Task: estimate the LDA+SOC result for Sc$_{2}$GaAlN$_{4}$ (P3m1).
Answer: electron effective mass 0.31 m_e

Task: estimate the r²SCAN result for KLiNb2O6 (R3m).
Answer: formation energy -2.73 eV/atom

Task: estimate the GGA-PBEsol result for La$_{4}$Pt$_{3}$O$_{8}$ (I4/mmm) (using the La$_{4}$Ni$_{3}$O$_{8}$ cell parameters) (remark: without LO-TO splitting).
Answer: highest zone-center phonon 821 cm-1

Q: What does HSE give for Mg$_{3}$Mn$_{3}$Se$_{4}$Te$_{2}$ (P3m1) (using the Mg$_{3}$Zn$_{3}$Se$_{4}$Te$_{2}$ cell parameters)?
A: The largest spin moment on one atom is 4.525 μB.

Q: What does r²SCAN give for Ga$_{3}$AlAs$_{2}$Sb$_{2}$ (Pmm2)?
A: The density is 5.063 g/cm³, the mean distance to the nearest neighbour is 2.529 Å, the lattice constant a is 4.181 Å, the lattice constant b is 4.182 Å, the lattice constant c is 11.81 Å and the mean distance from the As site to its 4 nearest neighbours is 2.501 Å.

Q: What does vdW-DF-cx give for KBrCl$_{2}$ (R$\bar{3}$m) (remark: without LO-TO splitting)?
A: The highest zone-center phonon is 264 cm-1.

Q: What does GFN1-xTB (tight binding) give for rock-salt silver(I) chloride (+1.6% strain along [111], no Poisson relaxation)?
A: The energy relative to the unstrained cell is 1.147 meV/atom and the uniaxial stress, positive in tension is 1.056 GPa.

Q: What does r²SCAN+D3(BJ) give for HfSn$_{2}$S$_{3}$Se$_{3}$ (P3m1)?
A: The electron effective mass is 0.45 m_e.

Task: estimate the HSE result for In$_{7}$NP$_{6}$ (I$\bar{4}$m2) (remark: without LO-TO splitting).
Answer: highest zone-center phonon 417 cm-1

Q: What does RPA@r²SCAN give for SrGaH$_{5}$ (F$\bar{4}$3m)?
A: The formation energy is -0.21 eV/atom.

Q: What does PET-OMat-S (machine-learned potential) give for Au$_{2}$GaBS$_{4}$ (I$\bar{4}$)?
A: The lowest optical phonon at the zone centre (negative if imaginary) is -27.95 cm⁻¹.

Task: estimate the GGA-PBEsol result for Mg$_{3}$AlGaSe$_{6}$ (R3m).
Answer: volume 24.2 Å³/atom